With MACE-MPA-0 (machine-learned potential), we obtain for Zr3C (No. 167) a min. optical phonon freq. at Γ (imag. as negative) of 83.46 cm-1.